First-principles data

Task: estimate the optB86b-vdW on r2SCAN geometries result for vacancy-assisted In migration in HfN in Fm-3m (on N's site, paired with a vacancy of N, rich limits set by the pure elements or spontaneous vacancies, ignoring other compounds) (remark: the same calculation in r2SCAN missed its lab check; diffusion in real samples may be far faster).
Answer: diffusion activation energy at the equilibrium vacancy concentration under Hf-rich conditions 2.90 eV and diffusion activation energy at the equilibrium vacancy concentration under N-rich conditions 4.56 eV